{"formula": "CuNb₂Se₆", "case": "Sb replacing Se (site 2 of 3) in a sheet, 1 in 18", "xc": "PBEsol", "density of electronic states g(E) within roughly 0.4 eV on either side of the Fermi level [states/eV per atom]": 0.429}
{"formula": "ScZrP2", "sg": "R-3m", "xc": "mBEEF", "density of electronic states g(E) within roughly 0.4 eV on either side of the Fermi level [states/eV per atom]": 0.342}
{"formula": "ScMnFe4", "sg": "F-43m", "xc": "HSEsol", "density of electronic states g(E) within roughly 0.4 eV on either side of the Fermi level [states/eV per atom]": 0.664, "spin polarization ratio near the Fermi energy [%]": -66.49, "largest on-site spin moment [Bohr magnetons]": 4.047}
{"formula": "Al₃FeSi₂Zr₃", "sg": "P6̄2m", "xc": "r2SCAN-L", "density of electronic states g(E) within roughly 0.4 eV on either side of the Fermi level [states/eV per atom]": 0.638}
{"formula": "V3Pd4", "sg": "P6/mmm", "xc": "HSE12", "density of electronic states g(E) within roughly 0.4 eV on either side of the Fermi level [states/eV per atom]": 0.638}
{"formula": "silver", "sg": "Cmcm", "xc": "r2SCAN+D3(BJ)-ATM", "density of electronic states g(E) within roughly 0.4 eV on either side of the Fermi level [states/eV per atom]": 0.262}
{"formula": "Cu₄PdYb", "sg": "F4̄3m", "case": "Ni replacing Cu, 1 in 16", "xc": "r2SCAN", "remark": "doubtful", "density of electronic states g(E) within roughly 0.4 eV on either side of the Fermi level [states/eV per atom]": 2.354}
{"formula": "Ni4AuIn", "sg": "F-43m", "case": "Hg substituting for Au, 1 in 4", "xc": "r2SCAN-L", "remark": "not the ground state; doubtful", "density of electronic states g(E) within roughly 0.4 eV on either side of the Fermi level [states/eV per atom]": 1.101}